First-principles data

formula	space group	system	method	remark	result	expt.
KTiF4	P4/mmm	-	r2SCAN+U	-	net magnetic moment μ 0.00 μB per atom	-
LiAuCl2	R-3m, rhombohedral	-	HSE06	-	calculated band gap 3.91 eV	-
Mg2AlCr3O8	R-3m, rhombohedral	double counting: following, kelvin: 1200	PBEsol+DMFT at 1200 K, paramagnetic	-	gap in the paramagnetic DMFT spectral function 3.1 eV; largest persistent on-site moment along one axis in the paramagnetic DMFT solution 2.9 μ_B; largest equal-time local moment along one axis in DMFT 3.07 μ_B	-
Na2CrF4	P2_1/c, monoclinic	-	r2SCAN+U+rVV10	the magnetic order is undecided	largest atomic magnetic moment 3.09 μ_B; net magnetization 0.54 T; energy by which FM order is favored over the best competing order 0.0 meV per magnetic atom	-
TlEuCl3	R-3c	-	r2SCAN+rVV10	-	V/N 31.5 Å3/atom	-
RbGd3N2F4	P-3m1, trigonal	-	r2SCAN+rVV10	-	net magnetic moment μ 0.00 μB per atom	-
L12 Fe3Pt	-	transition: Curie	PBE force theorem, Monte Carlo	-	Curie temperature T_C from force-theorem exchange parameters 764 K	Curie temperature = 430 K (ordered Cu3Au type)
U2MoO7(PO4)	I-4m2, tetragonal	-	r2SCAN	-	V/N 20.4 Å3/atom	-